According to HSE06, the Bi2FeF8 (010) surface [#12] (11.0 Å film) has a computed band gap of 3.05 eV.